Calculations on AlCo2Ga (Fm-3m, no. 225) with PBEsol yield a density of states within about 0.2 eV of the Fermi energy of 0.585 states/eV per atom and an average electron speed at the Fermi level of 2.779 10⁵ m/s.
With SevenNet-l3i5 (machine-learned potential), we obtain for MgCd5Te6 (C222) (remark: without LO-TO splitting) a highest phonon wavenumber at q = 0 (without LO–TO splitting) of 228 cm-1.